Calculated properties

Q: What does PBEsol+D3(BJ) give for a two-dimensional crystal of Li4OI2 (I4/mmm) (2 layers)?
A: The conduction band minimum below the vacuum level is 1.54 eV.

Task: estimate the rev-vdW-DF2 result for a sheet of W2SeTe3 (C2/m) (2 layers).
Answer: conduction band minimum below the vacuum level 4.04 eV

Task: estimate the revTPSS result for a sheet of Si5GeP6 (remark: doubtful: the result may have an error that comes from the set-up or the analysis).
Answer: conduction band minimum below the vacuum level 3.95 eV

Task: estimate the r2SCAN+rVV10 result for the (11-20) facet of GeSi2 (P3m1) (5.8 Å film, hydrogen-capped).
Answer: conduction band minimum below the vacuum level 3.16 eV

Task: estimate the r2SCAN+D3(BJ) result for a two-dimensional crystal of Ga2SeS (R3m) (3 layers) (remark: doubtful).
Answer: conduction band minimum below the vacuum level 3.68 eV

Task: estimate the HSE06@PBE result for the (10-10) facet of wurtzite indium(III) phosphide (10.7 Å film).
Answer: conduction band minimum below the vacuum level 3.69 eV
Experimentally, InP (zinc blende, F-43m) has an electron affinity of 4.38 eV (300 K).

Q: What does HSE06@PBE give for the (10-10) facet of wurtzite zinc(II) oxide (P63mc) (5.6 Å film)?
A: The conduction band minimum below the vacuum level is 4.38 eV.
In the lab, the (10-10) surface of ZnO (P63mc) shows an electron affinity of 4.6 eV (single crystal, (10-10) face, sputtered and annealed, extrapolated to time zero after annealing, ARUPS).

Q: What does PBEsol give for a (110) thin film of indium(III) antimonide (about 9 Å thick, with P for the outermost Sb)?
A: The conduction band minimum below the vacuum level is 4.33 eV.